We ran PBE0-D3(BJ)/SMD//B3LYP-D4 on the aqueous cleavage of the Si-Si bond of Si(OH)F2-SiH3 (a cluster model of silicon) by HF (3 further explicit waters, etchant at 1 mol/L, associative path) (remark: this method missed its lab check) and found that its Gibbs free energy of association of the separated reactants into the reactant complex at 25 °C is 16.8 kJ mol⁻¹, its first transition-state Gibbs energy referenced to infinitely separated reactants (silicon–fluorine bond formation and 2 hydrogen transfers, 25 °C) is 35.5 kJ mol⁻¹, its Gibbs free energy of the first intermediate (adduct) relative to the separated reactants at 25 °C is 19.6 kJ mol⁻¹, its Gibbs free energy of TS2 (Si–Si bond cleavage) relative to the separated reactants at 25 °C is 97.8 kJ mol⁻¹, its Gibbs free energy of the second intermediate (bond cleaved, new group on the central atom) relative to the separated reactants at 25 °C is 73.1 kJ mol⁻¹ and its ΔG‡ of TS3 (step with 3 H transfers) with respect to the separated reactants at 25 °C is 72.9 kJ mol⁻¹.
We ran r2SCAN+rVV10 on Si(111), with one Cl on each top Si atom, after adsorbing 10.4 Cl per nm² (1.15 nm² cell) (remark: a rebuilt layer, which a real surface needn't reach) and found that its broken back-bond count per simulation cell is 9.
We ran ωB97X-D3(BJ) on gaseous PFCl⁺ (singlet, cation of: chlorofluorophosphorus) and found that its ω_harm (mode 1 of 3, numbered by increasing wavenumber) is 328 1/cm, its ω_harm (mode 2 of 3, numbered by increasing wavenumber) is 691 1/cm and its ω_harm (mode 3 of 3, numbered by increasing wavenumber) is 1005 1/cm.
When the Rh(OH)2 + OH dissociation channel of the isolated Rh(OH)3 molecule is calculated with CCSD(T)//ωB97X-D3(BJ) (remark: not checked against measurements; some of this molecule's thresholds have a large triples correction), the bond dissociation energy D_0 is 2.90 eV.
We ran transition-state theory on optB88-vdW//r2SCAN+rVV10 (no better than guessing on published processes) on the initial uptake of bis(ethylcyclopentadienyl)ruthenium after the inhibitor butylphosphonic acid (100 Pa; a full layer wherever it stays) on amorphous WO3 with 4.1 OH per nm² (a model of tungsten's native oxide) versus methylated amorphous SiO2 (a model of SiOCH), with 2.8 Si-CH3 and 1.4 OH per nm² (precursor gas at 10 Pa) (remark: r2SCAN+rVV10 missed its lab check on sticking probabilities; first steps on ideal surfaces, not a film's selectivity; one patch of a glass that a learned potential made; the limits are for a further step that takes 1 s or no time; the slab may have a lower form; this approach missed its lab check on selectivity; uptake on oxidised W is rough) and found that its lower limit of log10(uptake rate on oxidized W / uptake rate on SiOCH) at 150 °C is 8.8 and its upper estimate of the log10 relative uptake rate, surface-oxidized W versus SiOCH, at 150 °C is 14.3.
When an O atom (bonded to 3 Ga; 2.87 Å from the defect) at an O vacancy (charge 0; the missing O was bonded to 2 Ga and 2 Zn; nearest metals Ga at 1.5 Å, Ga at 1.7 Å, Zn at 2.5 Å, Zn at 2.6 Å and Ga at 3.3 Å) in amorphous oxide of Ga and Zn in the atomic ratio 5:1 is calculated with LAK on r2SCAN geometries (remark: such values missed their lab check; a learned potential made the glass), the ¹⁷O C_Q is 3.66 MHz.
We ran ωB97X-D3(BJ) on gaseous Mo(CO)5(PH3) (name: pentacarbonyl(phosphine)molybdenum) and found that its ZPVE is 1.902 eV.
When Re on Zr's site in monoclinic ZrO2 in P21/c (net spin 3 μB at charge 0 and 2 μB at charge -1) is calculated with DD-r2SCAN (remark: the host also self-traps holes; such values missed their lab check), the emission FWHM at 0 K for hole capture in charge state -1 is 0.55 eV.
We ran rev-vdW-DF2 on loss of one Br atom from adsorbed Al(CH3)3Br to the surface, forming Al(CH3)3* and Br*, on Al-terminated Al3Ta(110) (remark: this method puts whole depositions too far uphill) and found that its energy of reaction with all species adsorbed separately is -0.45 eV.
When gaseous CH2ClI (name: chloroiodomethane) is calculated with ωB97X-D3(BJ), the q_Hirshfeld(C) is -0.07 e, the Hirshfeld charge on each H atom is 0.06 e, the q_Hirshfeld(Cl) is -0.05 e and the q_Hirshfeld(I) is 0.00 e.
When PCl3/Co(0001), clean surface (non-dissociative adsorption, θ = 1.19 nm⁻²) is calculated with vdW-DF2 (remark: at best metastable, as a reacted form is lower in r2SCAN+rVV10), the shortest P-Co bond length between adsorbate and surface is 2.15 angstrom.
We ran r2SCAN+rVV10 on the etch step (*N)2(*NCl)GaCl → the surface without it + GaCl(g) (GaCl leaving; once the site has reacted with 1 Cl2) on clean GaN(10-10) surface (0.99 nm² slab model) (remark: it's only for a move to another site; the saddle may be that of another motion; charges from the smooth valence density) and found that its Bader charge Q_B (reacting Ga, TS) is 1.56 e.
We ran RPBE//r2SCAN+rVV10 on the reaction RuCpEt(CO)2 → C9H9O2Ru* + H* (by C-H scission; RuCpEt(CO)2 = dicarbonyl(cyclopentadienyl)(ethyl)ruthenium) on Ru (0001), bare (slab cell with a surface area of 1.01 nm²) (remark: not checked against measurements) and found that its final-state energy with products adsorbed, relative to reactants at infinite separation is -0.40 eV.
We ran DFT-HSE06 on As2 Pd2 Sr1 in I4/mmm (r2SCAN-optimized geometry) and found that its ballistic-limit conductance per cross-sectional area, current crossing the (001) plane is 0.572 ×10¹⁵ S/m², its ballistic-limit conductance per cross-sectional area, current crossing the (100) plane is 0.461 ×10¹⁵ S/m², its ballistic-limit conductance per cross-sectional area, current crossing the (110) plane is 0.457 ×10¹⁵ S/m², its ballistic-limit conductance per cross-sectional area, current crossing the (101) plane is 0.476 ×10¹⁵ S/m² and its ballistic-limit conductance per cross-sectional area, current crossing the (111) plane is 0.464 ×10¹⁵ S/m².
We ran HSE06 ΔSCF on r2SCAN+rVV10 geometries on a Ta atom (in C10H31N5Ta; bonded to 5 N, and to O of the surface) of reacted Ta(NMe2)5 (turned into C10H31N5Ta (with H from the slab, on Ga and O)) on amorphous InGaZnO4 with 6.9 OH per nm² (coverage 0.86 per nm²) (remark: not checked against measurements; one small patch, and a learned potential made the glass; the surface is metastable, as it has a lower form; other products may be lower; less sure for a transition metal in a compound) and found that its core-level Ta 4f7/2 binding-energy shift (relative to Ta bonded to 5 N in gaseous Ta(NMe2)5) is 0.74 eV.
When a C atom (bonded to 3 H and C; one of 3 alike) of intact adsorbed (2,4-dimethylpentadienyl)(ethylcyclopentadienyl)ruthenium on bare (110)-oriented tungsten surface (surface coverage 0.88 nm⁻²) is calculated with r2SCAN+rVV10 (remark: partly dissociated, with a bond stretched by over 18%), the minimum C–H bond length is 1.09 angstrom, the longest C–H bond length is 1.10 angstrom, the C–C bond length is 1.51 angstrom and the vertical position with respect to the top non-H surface atom prior to adsorption is 3.5 angstrom.